compound; case; functional; remark; result
gaseous MnCl(CO)5; name: pentacarbonylchloromanganese; ωB97M-V without VV10//ωB97X-D3(BJ); -; permanent dipole moment (PDM) 3.71 D
gaseous GeH2(thf); thf: tetrahydrofuran; PBE0-D3(BJ); -; "dipole moment of the molecule, μ 4.72 D; HOMO eigenvalue -5.73 eV; computed E_gap (HOMO-LUMO) 5.10 eV; zero-point energy (ZPE) 348.1 kJ mol⁻¹; S° at T = 298 K 384 J/(mol K); harmonic frequency of the strongest IR band 1826 cm-1"
gaseous PtBr2; name: platinum dibromide; ωB97M-V without VV10//ωB97X-D3(BJ); -; permanent dipole moment (PDM) 0.00 D
gaseous [Be(OtBu)2]2; -; PBE0-D3(BJ); -; "dipole moment of the molecule, μ 0.67 D; HOMO eigenvalue -7.01 eV; computed E_gap (HOMO-LUMO) 6.70 eV; zero-point energy (ZPE) 1342.4 kJ mol⁻¹; S° at T = 298 K 762 J/(mol K); harmonic frequency of the strongest IR band 1302 cm-1"
gaseous AlEt3(PMe3); -; PBE0-D3(BJ); -; "dipole moment of the molecule, μ 4.82 D; HOMO eigenvalue -6.22 eV; computed E_gap (HOMO-LUMO) 5.78 eV; zero-point energy (ZPE) 808.0 kJ mol⁻¹; S° at T = 298 K 580 J/(mol K); harmonic frequency of the strongest IR band 634 cm-1"
gaseous AlMe2(dmae); name: (2-dimethylaminoethoxo)dimethylaluminium; ωB97M-V without VV10//ωB97X-D3(BJ); -; permanent dipole moment (PDM) 5.08 D
isolated neutral Cr–Ta atom pair; lowest electronic state found, positive if the Ta end is positive; scalar-relativistic r²SCAN; -; "electric dipole moment μ(r = 1.3 Å) -1.47 D; electric dipole moment μ(r = 1.4 Å) -1.54 D; electric dipole moment μ(r = 1.5 Å) -1.52 D; electric dipole moment μ(r = 1.6 Å) -1.22 D; electric dipole moment μ(r = 1.8 Å) -1.06 D; electric dipole moment μ(r = 2 Å) -0.85 D"
isolated neutral Ni–Zr atom pair; lowest electronic state found, positive if the Zr end is positive; scalar-relativistic r²SCAN; -; "electric dipole moment μ(r = 0.25 Å) -1.11 D; electric dipole moment μ(r = 0.3 Å) 6.11 D; electric dipole moment μ(r = 0.35 Å) 4.77 D; electric dipole moment μ(r = 0.4 Å) 3.09 D; electric dipole moment μ(r = 0.45 Å) 1.84 D; electric dipole moment μ(r = 0.5 Å) 1.26 D"
gaseous MoH2(NH2NH)Cp; -; ωB97X-D3(BJ); -; electric dipole magnitude 3.83 D
gaseous CuCl(N2); -; PBE0-D3(BJ); -; "dipole moment of the molecule, μ 4.95 D; HOMO eigenvalue -7.77 eV; computed E_gap (HOMO-LUMO) 5.34 eV; zero-point energy (ZPE) 24.2 kJ mol⁻¹; S° at T = 298 K 293 J/(mol K); harmonic frequency of the strongest IR band 2423 cm-1"
isolated neutral Cs–Pt atom pair; lowest electronic state found, positive if the Pt end is positive; scalar-relativistic r²SCAN; -; "electric dipole moment μ(r = 0.4 Å) -3.02 D; electric dipole moment μ(r = 0.45 Å) -3.92 D; electric dipole moment μ(r = 0.5 Å) -1.42 D; electric dipole moment μ(r = 0.6 Å) -3.60 D; electric dipole moment μ(r = 0.7 Å) -2.71 D; electric dipole moment μ(r = 0.8 Å) -0.52 D"
gaseous Ni(dmamp); name: (1-dimethylamino-2-methyl-2-propoxo)nickel; ωB97M-V without VV10//ωB97X-D3(BJ); -; permanent dipole moment (PDM) 5.02 D
gaseous Ta(OEt)5; -; PBE0-D3(BJ); -; "dipole moment of the molecule, μ 1.16 D; HOMO eigenvalue -7.57 eV; computed E_gap (HOMO-LUMO) 7.32 eV; zero-point energy (ZPE) 924.0 kJ mol⁻¹; S° at T = 298 K 685 J/(mol K); harmonic frequency of the strongest IR band 1175 cm-1"
isolated neutral B–Hg atom pair; lowest electronic state found, positive if the Hg end is positive; scalar-relativistic r²SCAN; -; "electric dipole moment μ(r = 1.8 Å) 1.70 D; electric dipole moment μ(r = 2 Å) 1.66 D; electric dipole moment μ(r = 2.2 Å) 1.57 D"
gaseous triaz; name: the neutral radical of the 1,3-diisopropyltriazenido ligand; ωB97M-V without VV10//ωB97X-D3(BJ); -; permanent dipole moment (PDM) 1.83 D
gaseous Mo(PH3); name: (phosphine)molybdenum; ωB97M-V without VV10//ωB97X-D3(BJ); a species has a lower, rearranged form; permanent dipole moment (PDM) 3.95 D
gaseous Mo(C5H5)(allyl)(CO)2; from the crystal with space group P21/c, 8 formula units per primitive cell, hypothetical packing copied from the Cr analogue, an ordered model of a disordered crystal; rev-vdW-DF2; -; "magnitude of the molecular dipole 4.75 D; mean distance between bonded molybdenum and carbon atoms 2.263 angstrom"
gaseous WF6; -; ωB97X-D3(BJ); -; electric dipole magnitude 0.00 D
gaseous GeBr2; -; PBE0-D3(BJ); -; "dipole moment of the molecule, μ 1.88 D; HOMO eigenvalue -7.83 eV; computed E_gap (HOMO-LUMO) 4.65 eV; zero-point energy (ZPE) 4.0 kJ mol⁻¹; S° at T = 298 K 318 J/(mol K); harmonic frequency of the strongest IR band 280 cm-1"
gaseous SiH2(OiPr); name: dihydrido(isopropoxo)silicon; ωB97M-V without VV10//ωB97X-D3(BJ); -; permanent dipole moment (PDM) 1.44 D
gaseous Ta(HCOO)Cl4; -; ωB97X-D3(BJ); -; electric dipole magnitude 1.87 D
gaseous GaCl2(NEtMe); -; PBE0-D3(BJ); -; "dipole moment of the molecule, μ 2.83 D; HOMO eigenvalue -6.89 eV; computed E_gap (HOMO-LUMO) 5.74 eV; zero-point energy (ZPE) 297.6 kJ mol⁻¹; S° at T = 298 K 430 J/(mol K); harmonic frequency of the strongest IR band 3002 cm-1"
gaseous Hf(C11H19NSi)Cl2 (C11H19NSi has SMILES CC(C)(C)[N-][Si](C)(C)c1ccc[cH-]1); from the crystal with space group P-1, 2 formula units per primitive cell, hypothetical packing copied from the Ti analogue, an ordered model of a disordered crystal; rev-vdW-DF2; -; "magnitude of the molecular dipole 3.24 D; mean distance between bonded hafnium and chlorine atoms 2.365 angstrom; mean distance between bonded hafnium and nitrogen atoms 2.043 angstrom; mean distance between bonded hafnium and carbon atoms 2.478 angstrom"
gaseous TaF; -; PBE0-D3(BJ); spin-orbit coupling is treated only roughly; "dipole moment of the molecule, μ 0.87 D; HOMO eigenvalue -5.36 eV; computed E_gap (HOMO-LUMO) 2.83 eV; zero-point energy (ZPE) 4.4 kJ mol⁻¹; S° at T = 298 K 239 J/(mol K); harmonic frequency of the strongest IR band 728 cm-1"